First-principles data

amorphous InGaZnO4 (cooled at 3 K/ps), O atom (bonded to 1 In, 1 Ga and 1 Zn at 1.88 to 2.09 Å), defect-free, quenched sample 3 by LAK on r²SCAN geometries (remark: such values missed their lab check; a learned potential made the glass) -> C_Q(¹⁷O) 3.94 MHz